With HSE06-D3(BJ)//r2SCAN+rVV10 with a ωB97M-V cluster correction, we obtain for the reaction O-H* + O-Pd(hfac)* → (O)2Pd* + Hhfac (later ligand exchange; following O-H* + Pd(hfac)2 → O-Pd(hfac)* + Hhfac; the grafted Pd is bonded to one O and one OH of the surface) on non-crystalline SiO2 bearing 4.1 surface OH groups per nm² (1.45 nm² cell) (remark: r2SCAN+rVV10 missed its lab check on barriers; may be largely strain; one patch of a glass that a learned potential made; the path ends above the lowest product, and the step's own rise may be far lower) an overall barrier height including desorption, max(Ej − Ei) over all states i and later states j of 3.36 eV.
Calculations on H diffusion into the Si-terminated ZrSi2(021) surface (axes c < a < b, 1.6 H atoms/nm², from its most stable site on the surface to that up to 2.58 Å deep) with r2SCAN+rVV10 on rescaled rev-vdW-DF2 geometries (remark: not checked against measurements) yield an overall energy barrier without zero-point correction of 0.94 eV.